Calculations on Co6Mn5Ge [Immm, #71] (uniaxially strained by +2% along [001], zero transverse strain) with GGA-PBEsol yield a net magnetic moment of 1.7 μB/atom.

With HISS, we obtain for Ga3Au4Sb3 [P3m1, #156] a density of states within about 0.2 eV of the Fermi level of 0.287 states/eV per atom.

With rev-vdW-DF2, we obtain for Sn3WS3Se5 [Pm, #6] a density of 5.799 g/cm³, a mean distance to the nearest neighbour of 2.579 Å, a lattice constant a of 5.986 Å, a lattice constant b of 3.689 Å, a lattice constant c of 13.38 Å and a β of the conventional cell of 92.14 °.

With PBEsol+U, we obtain for cubic SrTiO3 [Pm-3m] (+2.4% biaxial strain in the (111) plane, other dimensions held) a theoretical band gap of 2.0 eV. Measurements on unstrained SrTiO3 (Pm-3m) find a band gap of 3.2 eV (bulk).